Calculated properties

Formula & Space group & Case & Theory & Remark & Result \\
\hline
MoNb$_3$N$_4$ & Amm2, No. 38 & C substituting for N (next to 1 Mo and 5 Nb), 25% C & GGA-PBEsol & - & density of states within about 0.4 eV of the Fermi level 0.173 states/eV per atom \\
LaCoC2 & Amm2 & - & DFT-LDA & doubtful: it includes the strain energy of another functional's geometry & energy of formation -0.31 eV/atom \\
GaGe$_2$Bi & - & slab model of the (110) surface, about 8 Å thick, with Sn for the outermost Bi & HSEsol+SOC & - & work function 4.38 eV \\
GaInAsSb & P3m1, No. 156 & - & r²SCAN & - & shear modulus (Hill average) 30.83 GPa; Young's modulus (Hill average) 78.01 GPa; elastic constant C11 102.2 GPa; elastic constant C12 37.65 GPa; elastic constant C13 24.91 GPa; elastic constant C33 119.1 GPa \\
Mo$_3$WS$_7$Te & Pm, No. 6 & Bi substituting for Mo (site 2 of 3), 1 in 12 & r2SCAN+D3(BJ) & - & substitution energy 5.85 eV \\
Ir$_{2}$NiPd (11$\bar{2}$0) surface & R$\bar{3}$m & 4.0 Å film & vdW-DF-cx & - & work function 4.47 eV \\
Cu$_3$AgCo$_2$ & P3m1, No. 156 & Ni substituting for Cu (next to 3 Ag and 9 Cu), 16.7% Ni & DFT-LDA & - & density of states within about 0.4 eV of the Fermi level 0.729 states/eV per atom; spin polarisation near the Fermi level -37.89 %; net spin moment of the cell 6.415 μB; largest spin moment on one atom 1.591 μB \\
Pt9LiAg2 & P-3m1 & - & vdW-DF3-opt1 & - & energy of formation -0.12 eV/atom \\
CuMoTi & P4/nmm, No. 129 & - & HSE12 & - & density of states within about 0.4 eV of the Fermi level 0.357 states/eV per atom \\
Pd$_3$Pt$_3$Mo & P6$_3$/m, No. 176 & (0001)-oriented surface, 6.7 Å film & vdW-DF-cx & - & work function 5.41 eV \\
Zn$_2$Au$_4$YMg & R$\bar{3}$m, No. 166 & (11$\bar{2}$0)-oriented surface, 9.0 Å film & BEEF-vdW & doubtful: it includes the strain energy of another functional's geometry & surface energy 0.88 J/m2 \\
TiNi2Si3 & I4/mmm & Zn substituting for Ni (5-fold site), 1 in 16 & r2SCAN+rVV10 & - & density of states within about 0.4 eV of the Fermi level 0.429 states/eV per atom \\